Task: estimate the RPBE//rev-vdW-DF2 result for the reaction Ni(CH2CHCH2)2* → Ni(CH2CHCH2)(CH2CCH2)* + H* on Ni-terminated δ-Ni2Si(100) (axes b < a < c) precovered with 7.6 H per nm² (1.05 nm² surface supercell) (remark: the layer rearranges into a higher form than its reference, and a lower one may exist; the barrier may be too low, as DFT didn't follow the whole path; it binds differently on the clean surface).
Answer: change in apparent activation energy relative to the clean surface, both measured from the gas phase 0.64 eV

Q: What does PBEsol on HSE06 geometries give for the model's 4 O atoms bonded to three Hf and one Zn in the amorphous HfO2 in a stack of amorphous HfO2 on amorphous InGaZn4O7 (remark: atoms' shifts narrowly missed their lab check; one small model of the interface)?
A: The site-averaged O 1s XPS binding energy shift from the mean peak position inside the amorphous HfO2 (initial-state approximation) is 0.14 eV, the lowest value of the initial-state O 1s core-level shift (CLS) with the mean line inside the a-HfO2 layer taken as zero is 0.04 eV and the highest initial-state contribution to the oxygen 1s binding-energy shift relative to the mean line inside the a-HfO2 is 0.29 eV.

Q: What does binary-encounter-Bethe (BEB) theory on Hartree-Fock orbitals with an ωB97M-V threshold give for gaseous SnCl2(NMe2)2 (name: dichlorobis(dimethylamido)tin) (remark: this method missed its lab check)?
A: The peak electron-impact total ionization cross section (TICS) is 24.2 Å².

Task: estimate the LAK on r2SCAN geometries result for MgZnO2 in space group Pmc2₁ with 3.12% Al substitution on the Zn sublattice, 6.6×10²⁰ cm⁻³ (long-range-ordered alloy, regularly spaced neutral dopants, constrained to the pristine r2SCAN cell, no SO coupling) (remark: not checked against measurements).
Answer: Fermi energy above the conduction band edge for jellium doping of the pure host to the same electron density 0.741 eV

Q: What does PBEsol at r2SCAN's lattice give for the Al-vacancy pair (Al_Zn–V_Te) in ZnTe (space group F-43m) (charge +1, Cs symmetry, local vibrational mode: the highest of 4) (remark: the structure may be metastable in r2SCAN)?
A: The vibrational wavenumber in the harmonic approximation using a cell with 64 sites and a single k point is 266 1/cm.

Task: estimate the DFT-r2SCAN result for an O atom (bonded to 1 Ga and 2 Zn; 2.60 Å from the defect) at an O vacancy with one H 2.8 Å away (charge -1; as H on metal; the missing O was bonded to 2 Ga and 1 Zn; the metals nearest to the vacant site are Ga at 1.5 Å, Zn at 1.9 Å, Ga at 2.1 Å, Zn at 3.3 Å and Ga at 3.4 Å) in amorphous Ga-Zn oxide (Ga:Zn = 1:1) (remark: such values missed their lab check; a learned potential made the glass; metals trap two of the electrons).
Answer: C_Q(¹⁷O) 5.92 MHz and electric field gradient asymmetry parameter 0.70

Q: What does HSE06 ΔSCF on r2SCAN+rVV10 geometries give for a Sc atom (bonded to 11 C, and to O of the surface) of intact adsorbed Sc(MeCp)3 on (101) surface of α-cristobalite SiO2 with a single-silanol density of 4.9 nm⁻² (areal coverage of 0.61 per square nanometer) (remark: its lab check passed, but had no case like this; partly dissociated, with a bond stretched by over 18%; its calibration, in a metal, may not carry over; less sure for a transition metal in a compound)?
A: The Sc 2p3/2 binding energy (referenced to the vacuum level of the adsorbate-free surface, calibrated to one measured line) is 404.93 eV.

Task: estimate the DFT-HSE06 result for the Hf-Mg pair (Hf_Al–Mg_Al) in w-AlN (charge +1, spin 1/2, about Cs symmetry, nucleus: N with 4 Al at 1.89 to 1.90 Å, 2.89 Å from the atom with the most spin).
Answer: p contribution to the site's PAW-sphere spin magnetisation 0.046 electrons